Within AM05, Nb5Mo4 (P-3m1) is found to have a density of states N(E) averaged over approximately E_F ± 0.2 eV of 0.603 states/eV per atom. Within GAM, HfTiMoPd (No. 99) ((001)-plane biaxial strain: +2.4%) is found to have a density of states N(E) averaged over approximately E_F ± 0.2 eV of 0.787 states/eV per atom, an average band velocity magnitude at E_F of 3.516 10⁵ m/s, a strain-induced change in total energy of 16.03 meV/atom and an average in-plane stress (tensile positive) of 6.415 GPa.